cubic Mg-Rh-In compound MgRh2In in Fm-3m, cubic
functional: r²SCAN
D_calc: 9.20 g/cc
atomisation energy per atom: 4.35 eV/atom
density of states at the Fermi level: 0.32 per eV per atom

trigonal zirconium tantalum telluride (ZrTa2Te6) in P-31m, trigonal
functional: r²SCAN+D4
formation energy with respect to competing phases: 43 meV atom⁻¹
density of states at the Fermi level: 0.57 per eV per atom

orthorhombic potassium chromium selenide (K2CrSe2) in Cmcm, orthorhombic
functional: GGA-PBE
largest local moment: 3.24 μB
saturation magnetization: 0.00 T
energy gain of the FM state over the most stable alternative spin configuration: -143 meV per magnetic atom

trigonal cesium thorium fluoride (Cs2ThF6) in P-31m, trigonal
functional: HSE
theoretical smallest direct band-gap energy Eg,dir: 8.18 eV
D_calc: 4.31 g/cc
formation energy with respect to competing phases: 52 meV atom⁻¹

tetragonal thorium manganese silicide (Th2MnSi2) in P4/mbm, tetragonal
functional: r²SCAN
mean atomic volume: 22.5 A^3/atom

A15 Zr3Au
functional: r²SCAN
shear modulus: 56 GPa
Young's modulus E: 145 GPa

rhombohedral terbium silver oxide (TbAgO2) in R-3m, rhombohedral
functional: r²SCAN
D_calc: 7.41 g/cc
formation energy with respect to competing phases: 1 meV atom⁻¹

Cs2RbBiF6 in Fm-3m
functional: r²SCAN
D_calc: 4.74 g/cc
formation energy with respect to competing phases: 19 meV atom⁻¹
atomisation energy per atom: 3.79 eV/atom